| crystal | space group | system | functional | remark | result |
|---|---|---|---|---|---|
| BaV2O6 | C222 | - | DFT (r2SCAN) | - | net moment 0.00 μB/atom |
| MnFePd₆ | P4/mmm, no. 123 | - | PBEsol+DMFT at 600 K with a fixed double counting, paramagnetic | - | paramagnet's gap by DMFT 0.0 eV; largest instantaneous local moment along one axis by DMFT 4.23 μB; lasting local moment by DMFT 4.15 μB |
| Fe6CoAl | R-3m | - | DFT (r2SCAN) | - | magnetisation μ0M in r2SCAN 2.10 T; self-consistent anisotropy field in r2SCAN 0.2 T; self-consistent bound on the energy product in r2SCAN 349 kJ/m³; self-consistent magnetic hardness κ in r2SCAN 0.24 |
| CsLi₂(OH)₃(100) slab | P2₁/m, no. 11 | - | DFT (r2SCAN) | - | surface energy 0.23 J/m2 |
| ordered Hf₀.₅Zr₀.₅O₂ | P2₁/c, no. 14 | - | DFT (r2SCAN) | - | bulk modulus 220 GPa |
| Hf3Cu4 | I4/mmm | (110) surface | DFT (r2SCAN) | - | surface energy 1.83 J/m2 |
| Ba₃RuO₆ | P2₁/c, no. 14 | - | DFT (r2SCAN) | the magnetic order is undecided | largest atomic moment 1.07 μB; magnetisation 0.14 T; lead of parallel spins over the best other order -2 meV per magnetic atom |
| Sr3PN | Pm-3m | - | DFT (r2SCAN) | - | energy of formation -0.98 eV/atom |